At the rVV10 level, P substituting for Se (next to 3 Pt) in Sn3PtS6Se2 (P3m1) (1 in 6) (remark: doubtful) shows a cell spin magnetic moment of 0.413 Bohr magnetons and a maximum atom-resolved spin moment of 0.109 Bohr magnetons. At the vdW-DF-cx level, the (101) surface of Fe3Pt2Ni (P4/mmm) (10.3 Å film) (remark: doubtful: it includes the strain energy of another functional's geometry) shows an E_surf of 2.88 J/m². At the r²SCAN level, the (010) face of ZnCdMgTe3 (No. 44) (d_slab = 8.9 Å) shows an E_surf of 0.31 J/m². At the PBEsol level, Fe2YLaCGe2 (No. 8) shows a formation energy from the elements of -0.64 eV per atom. According to HSE06, Sc incorporated on the In sublattice in rocksalt indium monoarsenide (No. 225) (1 of 16 replaced) has a near-Fermi-level density of states (DOS, window half-width ≈ 0.4 eV) of 0.451 states/eV per atom. At the r²SCAN level, O substituting for S (site 10 of 10) in Ta2W3S10 (P1) (1 in 20) shows a near-Fermi-level density of states (DOS, window half-width ≈ 0.4 eV) of 0.275 states/eV per atom. At the r2SCAN+SOC level, a neutral Pd-on-Sn antisite in Pd4NiCuSn2 (Pmmm) (32-atom cell) (remark: doubtful: the average over energy may be far from the value at the Fermi level itself, and can even change the other way) shows a near-Fermi-level density of states (DOS, window half-width ≈ 0.4 eV) of 0.452 states/eV per atom. At the GAM level, the (100) face of IrZrP (No. 62) (d_slab = 13.0 Å) shows a near-Fermi-level density of states (DOS, window half-width ≈ 0.2 eV) of 0.404 states/eV per atom. At the r²SCAN level, Fe substituting for Al (11-fold site) in δ-Al3Ni2 (P-3m1) (1 in 18) shows a unit cell dimension a of 3.998 angstrom, a length of lattice vector c of 4.864 angstrom, a doped-site bond distance d_avg, averaged over the 11 nearest neighbours of 2.636 angstrom and a ΔV_atom/V_atom of -0.171 %. According to r²SCAN, a neutral Ni-site vacancy (next to 8 Ni and 4 Sb) in Ni6HfSb (No. 123) (32-atom supercell) has a near-Fermi-level density of states (DOS, window half-width ≈ 0.4 eV) of 0.555 states/eV per atom. At the r2SCAN+D4 level, P substituting for B (site 2 of 3) in Mg2Al3B10 (P6/mmm) (10% P) shows a near-Fermi-level density of states (DOS, window half-width ≈ 0.4 eV) of 0.113 states/eV per atom. According to HSE06, neutral interstitial Ru in Pt2IrRuLa8 (No. 10) (relative to the pure elements, supercell of 24 atoms) (remark: doubtful: it includes the strain energy of another functional's geometry) has a defect formation enthalpy ΔH_f of -0.38 eV.